a single Ru adatom on Cu(100) with a quarter monolayer of C; transition-state theory on RPBE (remark: not checked against measurements; the adatom is metastable, as it's lower once it enters or rearranges the surface; the added element's arrangement is assumed; the prefactor is assumed, and may be tenfold off); adatom hop rate per path along the easy diffusion direction at 25 °C: 4e+06 s⁻¹; adatom hop rate per path along the easy diffusion direction at 100 °C: 8.9e+07 s⁻¹; adatom hop rate per path along the easy diffusion direction at 250 °C: 3.2e+09 s⁻¹; adatom hop rate per path along the easy diffusion direction at 400 °C: 2.6e+10 s⁻¹
single Ti adatom on the Mo(110) surface; transition-state theory on RPBE with r²SCAN+rVV10's prefactor (remark: the same calculation in r2SCAN+rVV10 missed its lab check on barriers); adatom hop rate per path along the easy diffusion direction at 25 °C: 8.2e+06 s⁻¹; adatom hop rate per path along the easy diffusion direction at 100 °C: 1.1e+08 s⁻¹; adatom hop rate per path along the easy diffusion direction at 250 °C: 2e+09 s⁻¹; adatom hop rate per path along the easy diffusion direction at 400 °C: 1e+10 s⁻¹
lone Mo adatom on the Mg-alloyed Ru(0001) surface, with Mg in 25% of top-layer sites; transition-state theory on PBEsol (remark: not checked against measurements; the added element's arrangement is assumed); adatom hop rate per path along the easy diffusion direction at 25 °C: 1.6e-29 s⁻¹; adatom hop rate per path along the easy diffusion direction at 100 °C: 3.4e-21 s⁻¹; adatom hop rate per path along the easy diffusion direction at 250 °C: 1.1e-11 s⁻¹; adatom hop rate per path along the easy diffusion direction at 400 °C: 1.9e-06 s⁻¹
single Ta adatom on the W(110) surface; transition-state theory on PBEsol with r²SCAN+rVV10's prefactor (remark: the same calculation in r2SCAN+rVV10 missed its lab check on barriers); adatom hop rate per path along the easy diffusion direction at 25 °C: 0.29 s⁻¹; adatom hop rate per path along the easy diffusion direction at 100 °C: 100 s⁻¹; adatom hop rate per path along the easy diffusion direction at 250 °C: 83000 s⁻¹; adatom hop rate per path along the easy diffusion direction at 400 °C: 3.4e+06 s⁻¹